First-principles data

r2SCAN meta-GGA gives a Σ11(113) grain boundary in Ir with C in hole 1 a segregation energy per defect of -0.527 eV, a boundary energy of -0.0905 J/m², an excess volume of 0.568 Å and a specific resistance of 0.5406 fΩ m².
r2SCAN (VASP, relaxed) gives Sb in a void of the film (site 1, with 3 Ti, 4 Ge and 4 Si as neighbours) at a contact of amorphous Ti0.50(Si,Ge)0.50 on Si0.5Ge0.5, sample 21 a segregation energy from the bulk of -0.557 eV, a shift of the electron barrier of 0.0499 eV and a volume added by the dopant of 12.4 Å³.
PET-MAD (a learned potential) gives chemisorbed oxygen on Mo(110) dosed at 450 K with 10 L of O₂ an adsorption energy of the last O atoms of -4.24 eV and a mean O adsorption energy of -4.76 eV.
the mean of r2SCAN and BEEF-vdW predicts that O/Ag(111) at +1% strain has a O adsorption energy at 1/4 ML of -0.398 eV, a change in work function at 1/4 ML of 1.2 eV and an energy of swapping the top two layers under oxygen of 0.00 eV/atom.
PET-MAD (a learned potential) predicts that the W Σ11(113) grain boundary with B at interstitial sites 1 and 2 has a segregation energy per defect of -2.88 eV, a boundary energy of -0.482 J/m² and an excess volume of 0.496 Å.
LDA (CP2K, unrelaxed, minimal basis) gives W Σ3(112) GB + C_i (site 1, 2× cell) a specific resistance of 0.4667 fΩ m².
PET-MAD (a learned potential) predicts that a Σ13(510) grain boundary in Mo with C in hole 2 and C for its tight atom has a segregation energy per defect of -1.85 eV, a boundary energy of -0.654 J/m² and an excess volume of 0.494 Å.
LDA (CP2K, on a learned potential's structure) gives the Cu Σ27(115) GB with C segregated to interstitial position 2 a specific resistance of 0.7017 fΩ m².